DFT results

Sr3ZnTa2O9 (P-3m1)
functional: TASK
computed E_g: 4.4 eV

AgTe (C2/m)
functional: optB86b-vdW
computed E_g: 0.0 eV
experiment: AgTe (orthorhombic, Pnma): band gap 0.73 eV

DyMoC2 (Pnma)
functional: DFT-PBEsol
remark: 4f levels left out
computed E_g: 0.0 eV

NaTbSe2 (R-3m)
functional: DFT (r2SCAN)
remark: 4f levels left out
computed E_g: 2.2 eV